HSE06@PBE predicts that NbO₅Ta (Pmm2) (+1% biaxial strain parallel to (100)) has a calculated band gap of 4.03 eV.
DFT-PBE gives C₆Si₅Sn (Cm) (uniaxial strain ε = +0.75% along [001]) a calculated band gap of 1.92 eV.